According to DFT-LDA, hexagonal manganese telluride (MnTe) (P6$_3$/mmc) (at p = 3 GPa) has a density of states N(E) averaged over approximately E$_F$ ± 0.2 eV of 1.176 states/eV per atom, an average band velocity magnitude at E$_F$ of 2.458 10⁵ m/s, an electron spin polarization in an energy window around E$_F$ of -22.60 % and a maximum spin magnetic moment on a single atom of 1.494 μ_B. As measured, MnTe (NiAs type, P63/mmc) at ambient pressure has an ordered moment of 5 μB (for Mn).

At the GGA-PBEsol level, rhombohedral molybdenum vanadium nitride (MoV$_4$N$_5$) (R-3m) (at p = 8 GPa) shows a density of states N(E) averaged over approximately E$_F$ ± 0.2 eV of 0.781 states/eV per atom.

According to r²SCAN, tetragonal MoGeSi (I4mm) (+1.5% [001] uniaxial strain) has a density of states N(E) averaged over approximately E$_F$ ± 0.2 eV of 0.105 states/eV per atom.

According to r²SCAN, tetragonal titanium indium phosphide (TiInP$_2$) (P4/mmm) has a density of states N(E) averaged over approximately E$_F$ ± 0.2 eV of 0.526 states/eV per atom and an average band velocity magnitude at E$_F$ of 5.102 10⁵ m/s.